First-principles data

r²SCAN+rVV10 run on monoclinic TlLuGeS3 [P2_1/m, No. 11] finished: elastic stiffness constant C11 = 48.4 GPa, elastic stiffness constant C12 = 17.1 GPa, elastic stiffness constant C13 = 25.4 GPa, elastic stiffness constant C22 = 95.9 GPa, elastic stiffness constant C23 = 20.7 GPa, elastic stiffness constant C33 = 57.9 GPa
DFT (r2SCAN) run on YCuW2O8 [P-1] finished: elastic stiffness constant C44 = 54.7 GPa, elastic stiffness constant C55 = 58.5 GPa, elastic stiffness constant C66 = 58.5 GPa, elastic stiffness constant C14 = 11.4 GPa, elastic stiffness constant C15 = 19.3 GPa, elastic stiffness constant C16 = -10.6 GPa